DFT results

At the r2SCAN level, amorphous Fe72B23Al5 (remark: a learned potential made the glass; this method failed its lab check) shows a vibrational thermal conductivity at 300 K of 0.87 W/mK.

At the r2SCAN level, a-Fe0.56Nb0.16Ta0.12Si0.16 (remark: a learned potential made the glass; this method failed its lab check) shows a vibrational thermal conductivity at 300 K of 0.62 W/mK.

According to r2SCAN, a-Fe0.61Zr0.08B0.31 (remark: a learned potential made the glass; this method failed its lab check) has a vibrational thermal conductivity at 300 K of 0.79 W/mK.

According to r2SCAN, amorphous Fe67Si20Hf13 (remark: a learned potential made the glass; this method failed its lab check) has a vibrational thermal conductivity at 300 K of 0.62 W/mK.

At the r2SCAN level, amorphous Fe77P18Cr5 (remark: a learned potential made the glass; this method failed its lab check) shows a vibrational thermal conductivity at 300 K of 0.90 W/mK.

According to r2SCAN, a-Co0.55Sc0.06B0.3P0.09 (remark: a learned potential made the glass; this method failed its lab check) has a vibrational thermal conductivity at 300 K of 0.78 W/mK.

According to r2SCAN, amorphous Fe39Co31B20Si10 (remark: a learned potential made the glass; this method failed its lab check) has a vibrational thermal conductivity at 300 K of 0.89 W/mK.

According to r2SCAN, amorphous Fe68B16Ni10Mo4Si2 (remark: a learned potential made the glass; this method failed its lab check) has a vibrational thermal conductivity at 300 K of 0.89 W/mK.

According to r2SCAN, a-Co–P (80 at.% Co and 20 at.% P) (remark: a learned potential made the glass; this method failed its lab check) has a vibrational thermal conductivity at 300 K of 0.86 W/mK.

According to r2SCAN, amorphous Mn56Co31Hf13 (remark: a learned potential made the glass; some cells are partly ordered; this method failed its lab check) has a vibrational thermal conductivity at 300 K of 0.65 W/mK.

According to r2SCAN, a-Fe0.67Y0.18B0.15 (remark: a learned potential made the glass; this method failed its lab check) has a vibrational thermal conductivity at 300 K of 0.61 W/mK.

At the r2SCAN level, a-Fe0.72Zr0.11B0.17 (remark: a learned potential made the glass; this method failed its lab check) shows a vibrational thermal conductivity at 300 K of 0.81 W/mK.

According to r2SCAN, amorphous Fe81B12Ni7 (remark: a learned potential made the glass; this method failed its lab check) has a vibrational thermal conductivity at 300 K of 0.98 W/mK.

At the r2SCAN level, a-Fe0.66Co0.11Mo0.1B0.13 (remark: a learned potential made the glass; this method failed its lab check) shows a vibrational thermal conductivity at 300 K of 0.91 W/mK.

At the r2SCAN level, a-Fe0.71Zr0.11B0.18 (remark: a learned potential made the glass; this method failed its lab check) shows a vibrational thermal conductivity at 300 K of 0.79 W/mK.

According to r2SCAN, a-Fe0.72Ti0.09B0.19 (remark: a learned potential made the glass; this method failed its lab check) has a vibrational thermal conductivity at 300 K of 0.91 W/mK.

At the r2SCAN level, amorphous Fe78B14Hf8 (remark: a learned potential made the glass; this method failed its lab check) shows a vibrational thermal conductivity at 300 K of 0.76 W/mK.

At the r2SCAN level, a-Fe0.66W0.15B0.1C0.09 (remark: a learned potential made the glass; this method failed its lab check) shows a vibrational thermal conductivity at 300 K of 0.63 W/mK.

At the r2SCAN level, a-Fe0.638V0.112P0.15C0.1 (remark: a learned potential made the glass; this method failed its lab check) shows a vibrational thermal conductivity at 300 K of 0.81 W/mK.

According to r2SCAN, a-Fe0.82Nb0.18 (remark: a learned potential made the glass; this method failed its lab check) has a vibrational thermal conductivity at 300 K of 0.83 W/mK.

At the r2SCAN level, a-Ti0.56Ni0.32Fe0.12 (remark: a learned potential made the glass; this method failed its lab check) shows a vibrational thermal conductivity at 300 K of 0.90 W/mK.

According to r2SCAN, a-Co0.59Ni0.22Hf0.19 (remark: a learned potential made the glass; some cells are partly ordered; this method failed its lab check) has a vibrational thermal conductivity at 300 K of 0.63 W/mK.

At the r2SCAN level, a-Co0.62Fe0.19Si0.05B0.14 (remark: a learned potential made the glass; this method failed its lab check) shows a vibrational thermal conductivity at 300 K of 0.96 W/mK.

According to r2SCAN, amorphous Fe60Co27Ta7B6 (remark: a learned potential made the glass; this method failed its lab check) has a vibrational thermal conductivity at 300 K of 0.83 W/mK.